Mo–N bond scission by HCl(aq) in the MoO<sub>2</sub>(OH)-NHMoO<sub>2</sub>OH cluster model of an oxidized Mo nitride surface, 3 extra explicit H2O, [preassociated etchant] = 1 M, via initial coordination of the entering group to the metal by ωB97M-V/SMD//B3LYP-D4 (remark: this method missed its lab check; the metal has fewer neighbors than in many solids, so may react far more easily than its film; the metal may hold too few waters; ωB97M-V's barriers on metals are below measured ones; forms with a further bridge, which can be much lower, were left out) → gas-phase electronic term ΔE‡_gas of the Gibbs energy of activation at 25 °C -9.3 kJ/mol, solvation part of ΔG<sub>act</sub> (continuum model, T = 25 °C) 42.4 kJ/mol, ΔZPVE term in ΔG‡ (25 °C) -8.1 kJ/mol, thermal enthalpy term ΔH‡_therm of the Gibbs energy of activation at 25 °C -2.8 kJ/mol, entropy term (-TΔS) of the free energy barrier at 25 °C 4.8 kJ/mol
bare GaN(10-10) surface, ordered monolayer of the phosphonic acid C11H25O4P (R-PO(OH)2 → RPO3H* + H*, R = 11-hydroxyundecyl, H* on a surface anion), packing density 3.04 molecules/nm², 1 per supercell by BEEF-vdW on rev-vdW-DF2 geometries (remark: not checked against measurements; protons moved, so the layer isn't quite the equation's product) → energy change per molecule on reaction of the gas with the uncoated surface (negative if energy is released) -5.52 eV
Mn diffusion along the coincidence interface of Cu(111) with C-terminated 3C-SiC(-1-1-1), commensurate 13:9 interface supercell, rotated 13.9°, SiC strained -1.4%/-1.4% by DFT (PBEsol) (remark: the same calculation in r2SCAN missed its lab check; an idealized interface) → solute segregation energy from the preferred site in bulk copper (negative for binding) -0.68 eV
reaction Mo((CH3)3CN)2(N(CH3)2)2(g) + 2 SiH4(g) → MoSi2(s) + 2 CH3C(CH2)CH3(g) + 4 HCN(g) + 9 H2(g) by r²SCAN+rVV10//rev-vdW-DF2 (remark: this method missed its lab check, putting depositions too far uphill) → ΔE<sub>rxn</sub> (electronic) 7.90 eV, reaction Gibbs energy at 200 °C with all gaseous species at partial pressures of 1 bar -1.41 eV, reaction Gibbs energy at 300 °C with all gaseous species at partial pressures of 1 bar -3.02 eV, reaction Gibbs energy at 400 °C with all gaseous species at partial pressures of 1 bar -4.64 eV
zinc-blende Si<sub>0.5</sub>Ge<sub>0.5</sub> [#216], Cr<sub>i</sub> defect, an ordered alloy, charge +1, spin 5/2, about Td symmetry, nucleus: Cr with 4 Si at 2.51 Å and 6 Ge at 2.81 to 2.82 Å, part of the defect and with the most spin by PBEsol on HSE06 geometries (remark: transition-metal guests' couplings missed their lab check; the orbital term is left out, and may be large) → isotropic ⁵³Cr hyperfine coupling constant 14.8 MHz, anisotropic hyperfine constant b of ⁵³Cr (A∥ = a + 2b) 0.00 MHz
Ru<sub>2</sub>Al<sub>3</sub> [#139], Na diffusion via vacancies, Ru sublattice, paired with V_Ru, rich limits at the elemental references or the onset of spontaneous vacancy formation, other compounds not considered by optB86b-vdW on r²SCAN geometries (remark: the same calculation in r2SCAN missed its lab check; an upper bound; diffusion in real samples may be far faster) → diffusion activation energy at the equilibrium vacancy concentration under Ru-rich conditions 4.90 eV, diffusion activation energy at the equilibrium vacancy concentration under Al-rich conditions 3.23 eV
disilicon dinitride oxide [#36], Fe<sub>Si</sub> defect, total magnetic moment 3 μB for q = +1 and 4 μB for q = 0 by HSE06 + one-dimensional multiphonon theory (remark: the spin is unsure; such values missed their lab check badly, and real capture can be far faster) → σ<sub>p</sub> (direct multiphonon, 300 K, q = 0) 4e-15 cm², σ<sub>p</sub> (direct multiphonon, 150 K, q = 0) 5e-15 cm², σ<sub>p</sub> (direct multiphonon, 450 K, q = 0) 3.9e-15 cm², nonradiative hole capture coefficient at 300 K, direct multiphonon emission, for a centre initially in charge state 0 3.1e-08 cm³/s, activation energy of the hole capture cross section near 300 K for charge state 0 0.00 eV
iodine adsorbed on Ru(0001) at a coverage of 0.25 monolayer by DFT (PBEsol) (remark: the added element's arrangement is assumed) → workfunction 4.03 eV
bare wurtzite ZnO(10-10), F atom (in FN; bonded to N) of reacted NF3 (split into FN (on O) and 2 × F (on Zn)), coverage 0.75 per nm² by r²SCAN ΔSCF on r²SCAN+rVV10 geometries (remark: not checked against measurements; other products may be lower) → F 1s binding-energy shift excluding final-state relaxation, relative to F bound to N in gaseous NF<sub>3</sub> -1.20 eV
HF attack on Si(OH)<sub>3</sub>-OH in water with cleavage of the Si-O bond, extra explicit waters: 6, etchant: 1 M, mechanism: associative by ωB97M-V/C-PCM//B3LYP-D4 (remark: this method missed its lab check; the change with temperature is unreliable) → decadic logarithm of the Eyring–Polanyi rate per bond in s⁻¹ at 80 °C with etchant at 1 mol dm⁻³ 1.8
single K adatom on suspended single-layer 1H-MoS<sub>2</sub> in which one vertical S pair is replaced by O by RPBE on r²SCAN+rVV10 geometries (remark: not checked against measurements) → activation energy for penetration of the sheet from the site where it lands 9.76 eV
gas-phase reaction MoO<sub>2</sub>(acac)2 + HCHO ⟶ Mo(HCOO)(acac)2(OH), an addition, acac: acetylacetonate by ωB97X-D3(BJ) → H–C distance in the product (broken bond) 2.40 Å, H-C Mayer BO (cleaved bond, product) 0.00, newly formed H–O bond distance in the product 0.99 Å, H–O Mayer bond order in the product (new bond) 0.87, newly formed C–O bond distance in the product 1.23 Å, C–O Mayer bond order in the product (new bond) 1.72
N vacancy with added 2 H near the interface of pseudomorphic Al0.25Ga0.75N on GaN(0001), at a depth of 1.6 Å in GaN, measured from interface 1 between its Ga face (0001) and Al<sub>0.25</sub>Ga<sub>0.75</sub>N by HISS (remark: one site in one model; the same calculation in HSE06 missed its lab check) → (+1/-1) charge transition level above the VBM of GaN 3.81 eV
Ti diffusion along the Σ5 (001) twist grain boundary in bcc Mo by r2SCAN meta-GGA (remark: this method missed its lab check) → activation energy for migration of the Ti–vacancy pair on Mo sites along [310] 1.24 eV, activation energy for migration of the Ti–vacancy pair on Mo sites along [-130] 1.24 eV, activation energy for migration of the Ti interstitial or interstitialcy along [310] 1.32 eV, activation energy for migration of the Ti interstitial or interstitialcy along [-130] 1.32 eV
amorphous form of InGaZnO<sub>4</sub>, O atom (bonded to 1 In, 1 Ga and 2 Zn; 3.64 Å from the defect) at an O vacancy (charge +2; the missing O was bonded to 1 In, 1 Ga and 2 Zn; nearest metals Zn at 1.9 Å, Ga at 2.0 Å, Zn at 2.4 Å, In at 2.5 Å and Ga at 3.2 Å) by HSE06 on r²SCAN geometries (remark: such values missed their lab check; a learned potential made the glass) → oxygen-17 quadrupolar coupling C_Q 1.87 MHz
amorphous In-Ga oxide (In:Ga = 1:5), In atom (bonded to 6 O; 2.93 Å from the defect) at interstitial H (charge +1; as a hydroxyl; nearest metals Ga at 2.3 Å, In at 2.6 Å, Ga at 2.7 Å, In at 2.9 Å and In at 2.9 Å) by r2SCAN meta-GGA (remark: not checked against measurements; a learned potential made the glass; without the cell's charged background, about 0.2 eV higher per unit of positive charge; with the core hole its sign may differ) → initial-state In 1s core-level shift (CLS) from the mean In binding energy in the defect-free film 0.25 eV, change in the atom's initial-state In 1s binding energy on introducing the defect 0.36 eV
Si<sub>2</sub>H<sub>6</sub>* dissociation into SiH<sub>3</sub>SiH<sub>2</sub>* and H* on the Si-terminated (112) surface of tetragonal WSi<sub>2</sub> with 16.9 preadsorbed F atoms per nm², 1.24 nm² of surface per periodic cell by optB88-vdW//rev-vdW-DF2 (remark: not checked against measurements; the surface itself rearranges; the layer rearranges into a lower form than its reference; the layer has a lower arrangement that the search missed; may include a further rebuilding of the surface) → reaction energy for separately adsorbed reactants and products 0.47 eV
alpha-quartz SiO2 [P3221], Zr on Si's site next to interstitial O, charge +1, spin 1/2, about C1 symmetry, nucleus: Si with 4 O at 1.59 to 1.71 Å, 2.52 Å from the atom with the most spin by PBEsol on HSE06 geometries (remark: the isotropic part lacks core polarization) → ²⁹Si isotropic hyperfine coupling constant 8.21 MHz, anisotropic HF interaction constant b for ²⁹Si (defined by A∥ = a + 2b) -1.56 MHz
the aqueous cleavage of the Si-N bond of Si(NHSiH3)2(NH2)-NH2 (a cluster model of silicon nitride) by OH⁻ with N(CH3)4⁺, 3 further explicit waters, etchant at 1 mol/L, its parts already together, associative path by ωB97M-V/SMD//B3LYP-D4 (remark: this method missed its lab check) → E<sub>elec</sub>(PC) rel. to isolated reactants -116.9 kJ/mol
reaction of water with Si(SiH<sub>3</sub>)<sub>3</sub>-Br (a cluster model for silicon previously etched with a halogen) that breaks the Si-Br bond in aqueous solution, microsolvated with 1 extra H2O, in neat H2O, associative (via adduct) by PBE0-D3(BJ)/SMD//B3LYP-D4 (remark: this method missed its lab check; the change with temperature is unreliable; rough, as its top isn't a saddle) → log10 of the pseudo-first-order Eyring rate constant per bond in s⁻¹ at 80 °C in pure water 1.3, log10 of the pseudo-first-order Eyring rate constant per bond in s⁻¹ at 160 °C in pure water 2.1
Al+P co-substituted Hf<sub>0.5</sub>Zr<sub>0.5</sub>O<sub>2</sub> with the tetragonal P42/nmc structure (cation-site fractions: 6.25% Al, 6.25% P), fully relaxed, single Hf<sub>14</sub>Zr<sub>14</sub>Al<sub>2</sub>P<sub>2</sub>O<sub>64</sub> SQS by r²SCAN+rVV10 (remark: the tetragonal cell is distorted, and is tetragonal only on average) → Al effective coordination number 4.9, mean bond length around Al 1.871 Å, Hf effective coordination number 6.3, mean bond length around Hf 2.116 Å, Zr effective coordination number 6.6, mean bond length around Zr 2.143 Å
m-hafnium oxide, (O<sub>i</sub> + Sn<sub>Hf</sub>) complex, charge +1, spin 1/2, about C1 symmetry, nucleus: O with 3 Hf at 2.07 to 2.13 Å and 1 O at 2.18 Å, 2.18 Å from the atom with the most spin by PBEsol on HSE06 geometries → Fermi contact hyperfine coupling a<sub>iso</sub> of ¹⁷O -23.6 MHz, anisotropic ¹⁷O hyperfine coupling constant b (A∥ = a + 2b) -34.2 MHz, ¹⁷O NQCC -2.30 MHz, net spin within the atom's Voronoi cell 0.214 electrons
CH<sub>3</sub> on Co/Si-terminated CoSi(100) in the presence of preadsorbed nitrogen (6.8 × 10¹⁴ atoms/cm²), 1.17 nm² of surface per periodic cell by rev-vdW-DF2 (remark: the surface itself rearranges; the layer rearranges into a higher form than its reference, and a lower one may exist; the layer has a lower arrangement that the search missed; may include a further rebuilding of the surface) → net charge of the adsorbed species by Bader analysis -0.62 e, Δφ on adsorption -0.53 eV, ω<sub>max</sub> of the adsorbate (harmonic) 3041 cm⁻¹
Si vacancy near the Al<sub>2</sub>O<sub>3</sub>/4H-SiC(0001) interface, 4.0 Å into the 4H-SiC from interface 2, the C face, (000-1), of 4H-SiC against Al2O3, at a site bonded to 4 C, Fermi level at the VBM of 4H-SiC, against Si by r2SCAN meta-GGA (remark: one site in one model; the defect moves or rebonds away from this site; includes a wider rearrangement of the stack; involves a charge that breaks a bond of the interface's own; not converged with the cell's size; not checked against measurements) → E^f (q = -2) 9.21 eV, E^f (q = -3) 9.47 eV
amorphous GeS2, one N2 molecule, at one cell's lowest site, centred 3.78 Å from the nearest atom of the undisturbed glass, closest contact N to S 3.28 Å by rev-vdW-DF2 on r²SCAN+rVV10 geometries (remark: not checked against measurements; a learned potential made the glass) → energy of solution from the gas phase (negative if energetically favourable) -0.29 eV
anatase (titanium dioxide), Ni<sub>Ti</sub> defect, charge -1, spin 1/2, about D2d symmetry, nucleus: Ti with 6 O at 1.93 to 2.03 Å, 2.99 Å from the atom with the most spin, mean of 4 alike by PBEsol on HSE06 geometries → net spin within the atom's Voronoi cell 0.003 electrons
an extra F atom in amorphous Ta2N, mean over cells, most stable site half filled in equilibrium with ideal F2 gas by PBEsol on rescaled r²SCAN geometries (remark: not checked against measurements; a cell of the glass isn't fully settled; a most stable site has a host atom moved to another place, and a lower one may have been missed; a site's energy may be too low, if the glass itself settled; a learned potential made the glass) → log₁₀(P<sub>gas</sub>/1 bar) at T = 25 °C -113.5, log₁₀(P<sub>gas</sub>/1 bar) at T = 100 °C -89.0, log₁₀(P<sub>gas</sub>/1 bar) at T = 400 °C -45.6
the reaction Ni(CO)4* → Ni(CO)3* + CO* on Al-terminated Ni2Al3(10-11) by r²SCAN+rVV10//rev-vdW-DF2 (remark: this method puts whole depositions too far uphill; a bond is so stretched that an adsorbate may be little more than its pieces) → reaction energy for separately adsorbed reactants and products -0.89 eV
Er-substituted polar orthorhombic ZrO<sub>2</sub> with Er on 6.25% of cation sites and 1.56% of the O sites vacant to compensate it, (001) film, -2% biaxial strain, Zr<sub>30</sub>Er<sub>2</sub>O<sub>63</sub> SQS cell, homogeneous polarization switching via the tetragonal phase by r2SCAN meta-GGA (remark: not checked against measurements) → polarization switching barrier 31.8 meV per formula unit, total energy change on polarization reversal with the dopant configuration frozen 14.3 meV per formula unit, spontaneous polarization P<sub>s</sub> (half the switched charge along c) 52.7 μC/cm²
gas-phase protolysis PtH2(MeCp)(CH3) + H2 → PtH3(MeCp) + CH4 by transition-state theory with Eckart tunneling on r²SCAN-D4//ωB97X-D3(BJ) (remark: the same calculation in ωB97M-V missed its lab check on rates; part of the path wasn't followed, so the barrier may be higher) → decadic logarithm of the reaction rate constant in cm³ per molecule per second at 100 °C in the high-pressure limit -34.7, decadic logarithm of the reaction rate constant in cm³ per molecule per second at 200 °C in the high-pressure limit -29.8, decadic logarithm of the reaction rate constant in cm³ per molecule per second at 300 °C in the high-pressure limit -26.6, decadic logarithm of the reaction rate constant in cm³ per molecule per second at 400 °C in the high-pressure limit -24.4
gas-phase ligand-exchange reaction MoOF<sub>4</sub> + BCl<sub>3</sub> → MoOClF<sub>3</sub> + BCl<sub>2</sub>F by PBE0-D3(BJ)//ωB97X-D3(BJ) (remark: not checked against measurements) → ΔH<sub>r</sub>(T = 298 K) -41.9 kJ/mol
the gas-phase ligand exchange AlH2Cl + BH3 → AlH3 + BH2Cl by PW6B95-D3(BJ)//ωB97X-D3(BJ) (remark: not checked against measurements) → ΔH<sub>r</sub>(T = 298 K) 61.7 kJ/mol